Within PBEsol, AlGa$_{2}$As$_{3}$ (Imm2) ((001)-plane biaxial strain: -0.8%) is found to have a strain energy E$_{s}$ of 1.006 meV per atom and a direction-averaged in-plane stress σ$_{ip}$ (positive for tension) of -0.896 GPa.